Simulation summary

Q: What does r2SCAN give for the F_O defect in a-Ga-Zn-O (Ga/Zn = 5/1) (charge state +1, fluoride ion, F–Ga bond lengths 1.87 and 1.90 Å) (remark: a learned potential made the glass)?
A: The highest harmonic frequency from a partial Hessian of the defect atoms only is 502 cm^-1 and the Bader effective charge of that F is -0.78 e.

Task: estimate the r2SCAN result for the O-site Cl dopant in amorphous InGaZnO (In/Ga/Zn = 1/2/1) (charge +1, as a chloride ion, with Cl bonded to Ga at 2.38 Å, Zn at 2.44 Å) (remark: a learned potential made the glass).
Answer: highest harmonic frequency from a partial Hessian of the defect atoms only 251 cm^-1 and Bader effective charge of that Cl -0.65 e